Computed values

According to HSE06, Ba2Sr2As2O (I4/mmm) has a computed direct band gap of 1.19 eV.
According to r2SCAN+DMFT at 600 K with a fixed double counting, intermetallic MnCo<sub>5</sub>Ga<sub>4</sub> (R-3m) (double counting: fixed, bands: r2scan, kelvin: 600) (remark: sensitive to the assumed scattering) has a DMFT power factor in the paramagnetic state at 600 K of 1.2 μW/(cm K²).
According to r²SCAN, the (103) surface of Y<sub>3</sub>HgS (yttrium mercury sulfide) (Pnma) has a vacuum work function of 3.2 eV.
According to r2SCAN+rVV10, Li<sub>5</sub>ReN<sub>4</sub> (lithium rhenium nitride) (Pmmn) has a ΔH<sub>f</sub> of -0.8 eV/atom.